Relaxed structures from a DFT study of interstitial H in amorphous In-Si oxide (In:Si = 14:1)

They can include metastable forms and reference structures, such as a clean host or a free molecule. Learned potentials proposed many of the starting structures, and made any amorphous part.

A periodic cell (HIn56O92Si4, charge +1), relaxed in r2SCAN:
153
Lattice="12.6 0 0 0 12.6 0 0 0 12.6" pbc="T T T"
O 3.627 5.574 0.016
In 6.949 11.59 0.228
O 0.433 5.459 0.347
In 5.687 6.156 0.313
O 1.36 11.478 0.318
In 10.305 2.164 0.427
Si 11.761 6.501 0.471
O 8.629 3.331 0.645
O 4.738 1.71 0.669
In 6.864 2.339 0.784
O 7.781 6.746 0.756
In 1.109 9.275 0.766
O 5.298 8.251 0.851
O 10.522 0.119 0.986
O 11.664 10.151 1.098
O 8.497 10.368 1.219
O 2.568 3.328 1.271
O 7.685 0.537 1.384
In 0.453 3.458 1.414
In 3.423 11.814 1.372
In 9.308 5.076 1.493
In 12.424 12.24 1.623
In 7.367 8.622 1.714
O 10.945 3.621 1.988
O 11.435 6.799 2.068
O 2.452 7.042 2.107
O 2.873 9.902 2.051
O 5.482 11.359 2.069
In 3.122 5.081 2.296
O 5.082 6.005 2.372
In 9.111 12.241 2.542
O 0.11 1.637 2.595
In 4.157 8.19 2.645
O 3.033 0.636 2.809
In 4.518 2.064 2.757
O 0.511 8.802 2.823
In 11.017 8.923 2.78
O 6.578 3.02 2.868
O 8.955 8.396 3.148
O 1.169 4.712 3.238
In 0.67 6.75 3.188
O 8.455 5.362 3.339
O 6.107 8.597 3.449
O 10.421 10.842 3.54
O 0.529 11.631 3.459
In 6.343 4.933 3.583
Si 5.98 11.768 3.563
O 5.862 0.765 3.832
O 9.293 1.339 3.823
In 11.06 2.419 3.83
O 4.141 3.858 3.795
O 7.53 11.362 3.819
In 1.836 9.985 4.005
In 1.43 0.915 4.153
In 9.111 6.833 4.624
O 3.392 8.531 4.62
In 8.793 9.941 4.644
In 7.442 1.977 4.691
O 10.956 7.886 4.822
O 5.079 11.076 4.76
O 11.529 4.082 4.939
O 12.13 0.957 5.248
O 1.126 6.741 5.232
In 11.608 11.473 5.23
O 2.477 11.752 5.16
O 6.551 6.05 5.299
O 1.85 2.62 5.44
In 6.003 8.122 5.429
In 0.924 4.569 5.457
O 0.43 9.855 5.635
In 3.81 3.342 5.801
Si 3.997 11.772 5.767
O 8.608 3.385 5.948
O 5.936 3.154 6.04
O 8.004 8.582 5.997
O 9.644 11.211 6.019
O 4.319 0.677 6.232
In 2.993 7.296 6.285
In 12.39 7.894 6.425
O 7.416 0.829 6.618
O 9.156 6.155 6.598
In 10.514 4.446 6.698
O 2.934 5.174 6.67
In 7.24 4.795 6.838
H 2.655 0.709 6.995
O 3.77 10.733 7.016
O 4.904 7.767 7.086
O 12.376 5.424 7.198
In 12.565 1.29 7.32
In 1.538 10.735 7.298
In 8.179 11.577 7.378
O 12.198 11.72 7.352
O 1.74 8.478 7.517
O 1.949 0.457 7.632
O 10.919 2.491 7.566
In 5.66 1.591 7.675
In 8.894 2.11 7.676
In 9.222 7.99 7.809
O 3.851 2.869 7.857
O 11.285 8.376 8.086
O 9.123 4.28 8.393
O 5.938 5.11 8.51
O 9.298 10.095 8.549
O 9.35 0.254 8.636
O 6.672 11.082 8.699
O 0.737 2.756 8.791
In 3.722 4.763 8.766
In 4.598 10.989 8.875
In 10.936 11.376 9.009
O 4.544 0.433 9.141
O 7.193 2.319 9.086
In 0.448 4.989 9.089
In 5.594 7.32 9.081
O 7.581 7.979 9.145
In 2.617 1.85 9.202
O 2.104 10.617 9.392
O 3.588 6.701 9.457
In 2.361 8.459 9.533
O 9.969 6.556 9.616
O 12.283 0.309 9.768
Si 9.758 4.926 9.751
O 4.497 9.149 9.788
O 11.258 4.338 10.035
O 0.699 7.01 9.972
In 7.859 9.899 10.089
In 11.459 8.159 10.249
In 11.84 2.272 10.332
In 6.573 4.098 10.329
O 2.122 4.553 10.274
In 8.31 0.828 10.39
O 4.48 2.988 10.372
O 11.801 10.31 10.652
O 8.53 4.793 10.813
In 1.118 11.822 10.833
O 6.291 6.444 10.933
O 2.458 0.905 11.013
O 9.868 1.987 10.969
In 4.595 0.779 11.237
O 9.524 8.719 11.234
O 8.78 11.538 11.191
In 8.398 6.926 11.283
O 6.639 0.805 11.582
In 1.972 6.299 11.623
O 6.591 9.849 11.732
O 2.471 8.511 11.8
In 4.536 9.358 11.885
O 4.306 11.446 12.119
In 3.786 3.511 12.223
O 12.293 7.861 12.345
In 10.165 10.473 12.324
O 12.324 2.332 12.363
O 5.973 4.05 12.4
O 10.355 5.98 12.481

A periodic cell (HIn56O92Si4, charge +1), relaxed in HSE06:
153
Lattice="12.6 0 0 0 12.6 0 0 0 12.6" pbc="T T T"
In 6.982 11.577 0.225
O 0.44 5.484 0.32
In 5.678 6.181 0.281
O 1.32 11.478 0.322
In 10.315 2.183 0.446
Si 11.768 6.514 0.477
O 4.78 1.756 0.701
O 8.635 3.327 0.691
In 1.085 9.295 0.733
In 6.88 2.337 0.792
O 7.766 6.73 0.788
O 5.305 8.284 0.843
O 10.521 0.18 1.061
O 11.63 10.164 1.093
O 2.553 3.376 1.234
O 8.469 10.319 1.195
O 7.673 0.518 1.396
In 0.458 3.479 1.414
In 3.42 11.807 1.406
In 9.326 5.06 1.528
In 12.406 12.243 1.629
In 7.368 8.588 1.754
O 10.957 3.63 1.998
O 2.858 9.903 2.037
O 11.478 6.812 2.076
O 2.5 7.01 2.136
O 5.469 11.363 2.095
In 3.142 5.058 2.315
O 5.102 5.957 2.326
O 0.124 1.657 2.6
In 4.15 8.212 2.636
In 9.105 12.258 2.56
O 3.041 0.664 2.793
In 4.57 2.041 2.787
O 0.525 8.817 2.793
In 11.036 8.943 2.774
O 6.613 3.017 2.902
O 8.984 8.4 3.146
O 1.173 4.732 3.237
In 0.713 6.775 3.184
O 8.475 5.403 3.355
O 0.529 11.65 3.449
In 6.377 4.944 3.549
O 6.09 8.53 3.467
O 10.425 10.857 3.54
Si 5.985 11.759 3.58
O 9.301 1.34 3.847
In 11.071 2.406 3.82
O 4.144 3.821 3.791
O 7.53 11.329 3.812
O 5.895 0.755 3.857
In 1.822 10.014 3.994
In 1.442 0.934 4.14
In 9.193 6.845 4.621
O 3.321 8.553 4.583
In 8.815 9.939 4.633
In 7.455 1.973 4.721
O 10.985 7.934 4.808
O 5.083 11.09 4.786
O 11.506 4.068 4.923
O 2.483 11.781 5.132
O 12.158 0.957 5.247
O 1.097 6.744 5.239
In 11.605 11.501 5.24
O 6.482 5.978 5.313
O 1.851 2.648 5.432
In 0.896 4.569 5.429
In 6.064 8.049 5.442
O 0.432 9.914 5.649
In 3.807 3.354 5.804
Si 3.983 11.79 5.768
O 8.056 8.531 5.94
O 8.581 3.376 5.969
O 9.65 11.203 6.005
O 5.917 3.126 6.08
O 4.31 0.685 6.246
In 2.988 7.337 6.255
In 12.407 7.955 6.401
O 7.427 0.829 6.642
O 2.976 5.215 6.627
O 9.167 6.132 6.572
In 10.505 4.418 6.687
In 7.22 4.77 6.839
H 2.664 0.718 7.04
O 3.727 10.766 7.025
O 4.902 7.781 7.061
O 12.389 5.322 7.187
In 12.569 1.308 7.309
In 1.52 10.771 7.331
In 8.227 11.591 7.383
O 12.184 11.76 7.386
O 10.894 2.464 7.52
O 1.736 8.487 7.503
O 1.949 0.488 7.668
In 5.65 1.589 7.683
In 8.881 2.109 7.699
In 9.217 7.971 7.787
O 3.838 2.9 7.876
O 11.271 8.283 8.059
O 9.117 4.275 8.387
O 5.934 5.109 8.528
O 9.334 10.091 8.543
O 6.715 11.032 8.634
O 9.35 0.262 8.666
In 3.713 4.835 8.68
O 0.689 2.709 8.835
In 4.677 10.978 8.825
O 7.548 8.018 9.033
O 4.592 0.399 9.143
O 7.19 2.308 9.099
In 0.418 4.963 9.085
In 5.59 7.351 9.082
In 10.938 11.382 9.054
In 2.614 1.923 9.242
O 3.599 6.736 9.448
O 1.991 10.583 9.406
In 2.34 8.467 9.527
O 9.946 6.54 9.638
Si 9.745 4.912 9.748
O 4.456 9.184 9.777
O 12.237 0.264 9.897
O 11.238 4.318 10.029
O 0.692 6.991 9.971
In 7.87 9.872 10.062
O 2.143 4.56 10.167
In 11.441 8.129 10.224
In 6.571 4.065 10.308
In 8.32 0.81 10.418
In 11.822 2.247 10.364
O 4.468 2.903 10.419
O 11.723 10.23 10.648
O 8.52 4.768 10.808
O 6.33 6.523 10.933
In 1.16 11.847 10.851
O 2.476 0.9 10.997
O 9.856 1.979 11.002
In 4.607 0.766 11.234
O 9.461 8.676 11.22
O 8.796 11.511 11.193
In 8.418 6.873 11.342
O 6.648 0.791 11.596
In 1.986 6.275 11.58
O 6.523 9.953 11.634
O 2.458 8.505 11.799
In 4.514 9.392 11.878
O 4.23 11.466 12.142
In 3.849 3.512 12.254
O 12.251 7.88 12.338
In 10.146 10.387 12.3
O 12.313 2.375 12.374
O 6.008 4.066 12.362
O 10.349 5.978 12.527
O 3.645 5.579 12.554

A periodic cell (HIn56O92Si4, charge -1), relaxed in r2SCAN:
153
Lattice="12.6 0 0 0 12.6 0 0 0 12.6" pbc="T T T"
O 3.654 5.622 0.054
In 5.713 6.184 0.339
O 1.333 11.53 0.291
In 6.737 11.606 0.311
In 10.341 2.201 0.446
O 0.467 5.469 0.381
Si 11.787 6.498 0.493
O 4.753 1.716 0.617
O 8.646 3.336 0.643
O 7.81 6.787 0.732
In 6.864 2.378 0.817
In 1.094 9.307 0.753
O 5.302 8.305 0.886
O 10.507 0.154 1.001
O 11.653 10.168 1.118
O 8.429 10.414 1.173
O 7.65 0.545 1.348
O 2.64 3.363 1.299
In 3.36 11.865 1.338
In 0.499 3.487 1.479
In 9.319 5.091 1.491
In 12.42 12.299 1.612
In 7.36 8.628 1.726
O 10.959 3.646 2.004
O 2.839 9.941 1.965
O 11.456 6.808 2.082
O 2.496 7.078 2.139
O 5.4 11.372 2.106
In 3.184 5.133 2.341
O 5.153 6.025 2.374
In 9.079 12.262 2.525
O 0.099 1.672 2.631
O 2.939 0.709 2.725
In 4.445 2.114 2.7
In 4.145 8.282 2.718
O 0.509 8.823 2.818
In 11.024 8.928 2.832
O 6.583 3.058 2.869
O 8.954 8.386 3.134
O 1.204 4.738 3.234
In 0.701 6.777 3.193
O 8.472 5.37 3.318
O 6.126 8.634 3.495
O 10.358 10.837 3.533
O 0.456 11.669 3.454
In 6.333 4.944 3.648
Si 5.926 11.819 3.585
O 5.826 0.826 3.765
O 9.257 1.376 3.786
O 4.171 3.869 3.822
O 7.483 11.407 3.774
In 11.042 2.432 3.858
In 1.784 10.095 3.988
In 1.396 0.934 4.213
O 3.264 8.774 4.588
In 8.678 9.933 4.599
In 7.414 2.01 4.683
In 9.088 6.819 4.66
O 10.96 7.891 4.835
O 5.073 11.172 4.815
H 4.355 6.565 4.887
O 11.559 4.09 4.95
O 2.498 11.869 5.056
O 1.129 6.734 5.229
O 12.052 0.945 5.268
O 6.848 6.046 5.318
In 11.503 11.472 5.269
O 1.863 2.659 5.383
In 5.993 7.986 5.449
In 0.957 4.58 5.496
O 0.393 9.926 5.651
In 3.813 3.304 5.833
Si 3.954 11.91 5.777
O 9.501 11.255 5.927
O 5.972 3.225 6.036
O 8.658 3.384 5.954
O 8.012 8.542 5.983
In 3.086 7.265 6.141
O 4.39 0.8 6.177
In 12.441 7.925 6.427
O 7.414 0.855 6.594
O 9.267 6.16 6.643
In 10.575 4.444 6.73
O 2.864 5.106 6.786
In 7.323 4.778 6.907
O 3.702 10.853 7
O 12.417 5.4 7.239
O 4.932 7.887 7.175
In 1.464 10.801 7.325
In 12.465 1.17 7.389
O 1.802 8.448 7.439
In 8.144 11.582 7.367
O 11.969 11.635 7.417
O 1.736 0.308 7.537
O 10.931 2.493 7.599
In 5.697 1.611 7.674
In 8.907 2.113 7.671
In 9.255 7.992 7.8
O 3.896 2.838 7.894
O 11.32 8.347 8.096
O 9.156 4.28 8.42
O 5.973 5.117 8.519
O 9.273 10.063 8.483
O 9.3 0.273 8.609
O 6.665 11.032 8.681
O 0.783 2.731 8.828
In 3.718 4.694 8.841
In 4.599 10.931 8.822
In 2.597 1.553 8.905
O 4.582 0.392 9.091
O 7.225 2.333 9.094
In 0.527 4.935 9.108
In 5.614 7.301 9.093
O 7.629 7.938 9.189
In 10.816 11.373 9.174
O 2.125 10.56 9.39
O 3.621 6.651 9.526
In 2.395 8.406 9.456
O 10.017 6.544 9.651
O 12.218 0.289 9.845
Si 9.804 4.917 9.78
O 4.509 9.129 9.81
O 0.74 6.985 9.964
O 11.303 4.328 10.06
In 7.883 9.897 10.077
In 11.509 8.139 10.244
In 8.362 0.838 10.422
In 11.935 2.277 10.388
O 4.609 3.053 10.384
In 6.596 4.115 10.36
O 2.15 4.542 10.409
O 11.884 10.253 10.67
O 8.562 4.795 10.832
In 1.109 11.776 10.789
O 2.48 0.865 10.871
O 9.104 11.511 10.937
O 9.922 2.006 10.985
O 6.302 6.435 10.951
In 4.6 0.836 11.168
O 9.55 8.717 11.238
In 8.411 6.937 11.255
O 6.652 0.709 11.526
In 2 6.342 11.648
O 6.602 9.904 11.7
O 2.47 8.535 11.791
In 4.521 9.373 11.893
O 4.38 11.49 12.149
In 3.77 3.574 12.18
O 12.378 2.336 12.427
O 12.319 7.852 12.352
In 10.152 10.443 12.36
O 5.996 4.081 12.45
O 10.391 5.968 12.493

A periodic cell (HIn56O92Si4, charge -1), relaxed in HSE06:
153
Lattice="12.6 0 0 0 12.6 0 0 0 12.6" pbc="T T T"
O 3.671 5.628 0.002
In 5.709 6.208 0.314
O 1.305 11.521 0.293
In 6.73 11.598 0.319
O 0.485 5.498 0.366
In 10.36 2.216 0.459
Si 11.803 6.515 0.5
O 4.8 1.761 0.651
O 8.667 3.339 0.68
O 7.798 6.799 0.724
In 1.079 9.316 0.734
In 6.892 2.39 0.848
O 5.297 8.325 0.875
O 10.513 0.203 1.061
O 11.622 10.176 1.116
O 8.403 10.393 1.155
O 7.644 0.536 1.349
O 2.636 3.402 1.279
In 3.352 11.851 1.364
In 0.512 3.503 1.476
In 9.353 5.088 1.504
In 12.405 12.287 1.621
In 7.362 8.612 1.739
O 10.98 3.65 2.011
O 2.824 9.939 1.959
O 11.495 6.822 2.091
O 5.396 11.379 2.128
O 2.542 7.049 2.173
O 5.176 5.965 2.333
In 3.205 5.11 2.372
In 9.072 12.273 2.534
O 0.116 1.68 2.626
O 2.954 0.726 2.708
In 4.491 2.085 2.735
In 4.137 8.305 2.712
O 0.518 8.833 2.801
In 11.037 8.943 2.834
O 6.627 3.047 2.911
O 8.97 8.4 3.129
O 1.21 4.751 3.236
In 0.739 6.793 3.188
O 8.5 5.42 3.307
O 0.469 11.681 3.445
O 6.112 8.592 3.486
O 10.364 10.853 3.538
In 6.388 4.953 3.604
Si 5.936 11.808 3.603
O 5.858 0.814 3.793
O 9.268 1.371 3.809
In 11.057 2.416 3.844
O 4.187 3.834 3.824
O 7.488 11.379 3.772
In 1.772 10.112 3.988
In 1.409 0.948 4.198
O 3.227 8.784 4.568
In 8.7 9.929 4.597
In 7.432 2 4.719
In 9.122 6.841 4.662
O 10.96 7.945 4.835
O 5.081 11.173 4.835
O 11.548 4.061 4.949
H 4.354 6.603 4.853
O 2.514 11.889 5.032
O 1.101 6.738 5.232
O 12.076 0.939 5.262
O 6.831 5.998 5.314
In 11.495 11.495 5.281
O 1.873 2.675 5.368
In 6.01 7.937 5.435
In 0.94 4.578 5.478
O 0.392 9.974 5.666
In 3.81 3.318 5.843
Si 3.95 11.914 5.78
O 8.028 8.51 5.942
O 9.504 11.24 5.929
O 8.629 3.377 5.977
O 5.952 3.197 6.084
In 3.081 7.284 6.122
O 4.394 0.792 6.195
In 12.447 7.975 6.407
O 7.42 0.857 6.623
O 9.279 6.154 6.623
In 10.56 4.425 6.717
O 2.889 5.121 6.752
In 7.294 4.759 6.907
O 3.672 10.868 7.007
O 12.42 5.32 7.23
O 4.944 7.876 7.151
In 1.444 10.83 7.348
In 12.456 1.185 7.38
O 1.798 8.442 7.422
In 8.177 11.597 7.378
O 11.949 11.666 7.436
O 1.718 0.322 7.553
O 10.9 2.474 7.566
In 5.685 1.616 7.685
In 8.888 2.119 7.704
In 9.246 7.984 7.785
O 3.87 2.845 7.916
O 11.306 8.293 8.074
O 9.147 4.287 8.413
O 5.963 5.112 8.528
O 9.29 10.06 8.485
O 9.291 0.28 8.641
O 6.691 10.991 8.632
In 3.7 4.727 8.804
In 4.653 10.93 8.778
In 2.585 1.559 8.919
O 0.745 2.692 8.853
O 4.6 0.375 9.096
O 7.216 2.329 9.112
In 0.49 4.921 9.104
In 5.608 7.316 9.082
O 7.617 7.947 9.148
In 10.811 11.378 9.198
In 2.376 8.409 9.441
O 2.023 10.526 9.39
O 3.626 6.678 9.5
O 10.007 6.537 9.665
Si 9.791 4.914 9.775
O 4.475 9.164 9.793
O 12.193 0.263 9.921
O 0.728 6.992 9.963
O 11.28 4.311 10.051
In 7.886 9.886 10.063
In 11.498 8.13 10.226
O 2.14 4.574 10.32
In 11.919 2.261 10.405
O 4.606 3.02 10.426
In 6.586 4.102 10.351
In 8.365 0.822 10.454
O 11.83 10.217 10.67
O 8.55 4.789 10.823
In 1.109 11.773 10.8
O 2.495 0.827 10.855
O 6.307 6.464 10.937
O 9.101 11.491 10.948
O 9.915 1.989 11.015
In 4.605 0.833 11.17
O 9.513 8.692 11.224
In 8.401 6.919 11.257
O 6.648 0.681 11.528
In 2.013 6.326 11.611
O 6.564 9.955 11.645
O 2.468 8.532 11.794
In 4.509 9.392 11.879
In 3.857 3.579 12.234
O 4.363 11.505 12.186
In 10.13 10.383 12.345
O 12.374 2.381 12.425
O 6.042 4.096 12.441
O 12.296 7.875 12.353
O 10.403 5.972 12.524

A periodic cell (HIn56O92Si4, charge +1), relaxed in r2SCAN:
153
Lattice="12.6 0 0 0 12.6 0 0 0 12.6" pbc="T T T"
O 3.645 5.627 0.023
In 5.697 6.173 0.301
O 1.357 11.486 0.317
In 6.734 11.62 0.314
In 10.315 2.172 0.462
O 0.422 5.412 0.467
O 4.747 1.752 0.596
Si 11.773 6.483 0.571
O 8.646 3.342 0.658
O 7.778 6.769 0.708
In 6.863 2.385 0.765
O 5.32 8.283 0.807
In 1.115 9.288 0.795
O 10.501 0.108 0.968
O 11.665 10.128 1.099
O 8.43 10.435 1.143
O 2.573 3.369 1.248
O 7.646 0.564 1.349
In 3.37 11.82 1.367
In 0.47 3.428 1.479
In 9.309 5.083 1.509
In 12.398 12.238 1.612
In 7.39 8.639 1.673
O 10.957 3.62 2.037
O 2.441 7.049 2.036
O 2.877 9.893 2.036
O 5.415 11.367 2.126
O 11.458 6.802 2.163
In 3.153 5.093 2.294
O 5.088 6.046 2.38
In 9.081 12.271 2.517
O 0.098 1.624 2.64
In 4.168 8.191 2.603
O 2.968 0.729 2.683
In 4.529 2.063 2.706
In 11.051 8.947 2.823
O 6.593 3.045 2.858
O 0.537 8.806 2.866
O 8.973 8.421 3.088
In 0.731 6.757 3.221
O 8.46 5.412 3.342
O 1.263 4.721 3.354
O 6.115 8.64 3.386
O 0.53 11.583 3.412
O 10.42 10.881 3.506
In 6.36 4.959 3.575
Si 5.983 11.774 3.601
O 5.867 0.781 3.804
O 9.288 1.371 3.791
O 4.161 3.842 3.763
O 7.538 11.361 3.76
In 11.076 2.413 3.895
In 1.89 9.978 4.027
In 1.418 0.798 4.123
In 9.064 6.903 4.637
O 3.421 8.473 4.605
In 8.803 9.948 4.617
In 7.455 2.006 4.682
O 10.855 8.088 4.91
O 5.182 11.089 4.865
O 11.624 4.057 5.002
O 2.624 11.788 4.96
O 12.137 0.926 5.285
O 6.553 6.096 5.284
O 1.063 6.852 5.284
In 11.559 11.475 5.251
In 5.965 8.187 5.359
O 1.986 2.507 5.453
In 0.963 4.675 5.553
O 0.481 9.975 5.645
In 3.947 3.445 5.787
Si 4.029 11.857 5.774
O 8.664 3.422 5.94
O 7.996 8.56 5.933
O 9.563 11.309 5.933
O 6.014 3.214 6.035
O 4.43 0.745 6.191
H 1.978 1.911 6.246
In 2.999 7.323 6.375
In 12.387 8.06 6.441
O 2.895 5.161 6.51
O 7.421 0.882 6.594
O 9.19 6.164 6.594
In 10.569 4.462 6.738
In 7.299 4.85 6.822
O 4.931 7.888 7.048
O 3.695 10.828 7.005
O 12.431 5.381 7.292
In 8.154 11.619 7.345
O 1.736 0.468 7.385
In 1.491 10.87 7.36
O 12.007 11.583 7.443
In 12.358 1.117 7.479
O 1.719 8.563 7.529
O 10.907 2.509 7.606
In 5.679 1.615 7.672
In 8.877 2.156 7.68
O 3.819 2.877 7.824
In 9.225 7.994 7.788
O 11.276 8.348 8.126
O 9.163 4.308 8.423
O 9.244 10.072 8.443
O 5.97 5.113 8.474
O 9.323 0.295 8.591
O 6.649 11.075 8.661
In 4.583 10.951 8.841
In 2.573 1.565 8.931
O 0.777 2.759 8.877
In 3.746 4.652 8.914
In 5.589 7.292 9
O 4.539 0.424 9.097
O 7.201 2.334 9.095
O 3.534 6.685 9.074
In 0.509 4.953 9.184
O 7.595 7.95 9.158
In 10.797 11.348 9.187
O 2.179 10.65 9.417
In 2.347 8.44 9.53
O 9.999 6.554 9.662
O 12.237 0.301 9.792
Si 9.795 4.927 9.796
O 4.493 9.096 9.768
O 0.721 7.002 10.022
In 7.868 9.917 10.042
O 11.287 4.34 10.112
O 4.582 3.091 10.338
In 6.604 4.127 10.328
In 11.481 8.13 10.277
In 8.353 0.828 10.4
In 11.903 2.279 10.409
O 2.172 4.626 10.459
O 11.897 10.253 10.681
O 8.547 4.811 10.843
In 1.096 11.794 10.83
O 2.464 0.892 10.899
O 6.236 6.438 10.891
O 9.131 11.507 10.892
O 9.896 2.002 10.998
In 4.584 0.823 11.186
In 8.363 6.953 11.225
O 9.541 8.719 11.236
O 6.645 0.719 11.521
O 6.61 9.934 11.672
In 1.898 6.371 11.79
O 2.489 8.539 11.791
In 4.553 9.375 11.843
In 3.73 3.576 12.15
O 4.383 11.481 12.167
O 12.35 2.275 12.44
O 5.983 4.087 12.416
O 12.389 7.798 12.418
In 10.141 10.458 12.359
O 10.378 6 12.547

A periodic cell (HIn56O92Si4, charge +1), relaxed in HSE06:
153
Lattice="12.6 0 0 0 12.6 0 0 0 12.6" pbc="T T T"
In 5.698 6.199 0.284
O 1.329 11.484 0.304
In 6.732 11.611 0.321
In 10.33 2.187 0.473
O 0.433 5.451 0.455
O 4.777 1.791 0.62
Si 11.78 6.509 0.574
O 8.661 3.34 0.698
O 7.769 6.78 0.717
In 6.883 2.39 0.795
O 5.32 8.309 0.802
In 1.097 9.304 0.76
O 10.501 0.16 1.03
O 11.63 10.15 1.088
O 8.403 10.407 1.127
O 2.565 3.414 1.23
O 7.636 0.552 1.355
In 3.363 11.806 1.387
In 0.477 3.451 1.473
In 9.341 5.072 1.531
In 12.386 12.239 1.61
In 7.388 8.622 1.704
O 10.974 3.627 2.043
O 2.864 9.89 2.014
O 2.48 7.023 2.065
O 5.414 11.374 2.142
O 11.482 6.825 2.166
In 3.164 5.078 2.324
O 5.103 6.013 2.35
In 9.074 12.289 2.533
O 0.115 1.642 2.638
In 4.161 8.203 2.595
O 2.984 0.74 2.664
In 4.564 2.038 2.741
O 0.541 8.825 2.828
In 11.061 8.977 2.814
O 6.62 3.042 2.896
O 8.99 8.434 3.09
In 0.754 6.783 3.205
O 1.257 4.743 3.349
O 8.479 5.455 3.339
O 6.099 8.582 3.403
O 0.545 11.6 3.388
In 6.395 4.971 3.539
O 10.423 10.9 3.516
Si 5.991 11.767 3.613
O 5.896 0.773 3.825
O 9.296 1.377 3.813
O 4.166 3.811 3.761
O 7.542 11.336 3.754
In 11.095 2.399 3.885
In 1.873 10.001 4.009
In 1.432 0.806 4.105
In 9.14 6.912 4.629
O 3.35 8.492 4.565
In 8.818 9.944 4.616
In 7.467 2.003 4.715
O 10.864 8.142 4.898
O 5.187 11.092 4.874
O 2.638 11.801 4.936
O 11.608 4.041 4.995
O 12.161 0.918 5.279
O 6.5 6.027 5.29
O 1.003 6.869 5.27
In 11.545 11.498 5.267
O 2.008 2.504 5.439
In 6.014 8.112 5.371
In 0.939 4.692 5.525
O 0.48 10.021 5.649
In 3.941 3.493 5.799
Si 4.027 11.854 5.773
O 8.023 8.526 5.902
O 9.556 11.295 5.937
O 8.631 3.417 5.966
O 5.984 3.191 6.08
O 4.436 0.725 6.218
H 1.993 1.918 6.229
In 2.977 7.345 6.312
O 2.871 5.201 6.415
In 12.386 8.115 6.422
O 7.428 0.886 6.619
O 9.195 6.151 6.571
In 10.559 4.436 6.731
In 7.282 4.834 6.824
O 4.912 7.852 7.017
O 3.672 10.83 7.003
O 12.432 5.303 7.286
O 1.726 0.461 7.405
In 1.479 10.887 7.375
In 8.174 11.63 7.358
In 12.359 1.124 7.479
O 1.721 8.547 7.512
O 11.992 11.604 7.46
O 10.878 2.475 7.555
In 5.671 1.624 7.675
In 8.861 2.157 7.71
O 3.787 2.911 7.845
In 9.215 7.985 7.776
O 11.26 8.293 8.097
O 9.174 4.308 8.423
O 9.257 10.069 8.448
O 5.987 5.11 8.492
O 9.307 0.298 8.624
O 6.66 11.038 8.616
In 4.615 10.954 8.805
In 2.567 1.568 8.93
O 0.743 2.715 8.894
In 3.764 4.647 8.986
In 5.589 7.294 8.994
O 4.556 0.419 9.104
O 7.197 2.333 9.113
O 3.568 6.675 9.142
O 7.578 7.961 9.104
In 0.49 4.934 9.174
In 10.788 11.355 9.206
O 2.121 10.62 9.412
In 2.349 8.429 9.512
O 9.996 6.547 9.681
O 12.219 0.28 9.842
Si 9.801 4.922 9.795
O 4.474 9.122 9.754
O 0.717 7.006 10.015
In 7.862 9.901 10.024
O 11.284 4.323 10.107
In 6.625 4.125 10.332
In 11.477 8.126 10.25
In 8.354 0.817 10.432
In 11.9 2.262 10.43
O 4.589 3.109 10.372
O 2.137 4.627 10.417
O 11.856 10.221 10.667
O 8.561 4.796 10.846
In 1.1 11.788 10.824
O 2.483 0.865 10.875
O 6.276 6.459 10.889
O 9.119 11.49 10.905
O 9.897 1.981 11.023
In 4.585 0.811 11.194
O 9.507 8.698 11.216
In 8.377 6.928 11.251
O 6.638 0.711 11.531
O 6.568 9.994 11.614
In 1.912 6.35 11.751
O 2.485 8.53 11.786
In 4.541 9.392 11.831
In 3.818 3.581 12.212
O 4.36 11.492 12.195
In 10.11 10.401 12.343
O 12.346 2.312 12.445
O 6.027 4.1 12.42
O 12.354 7.829 12.411
O 3.667 5.638 12.573
O 10.379 6.006 12.581
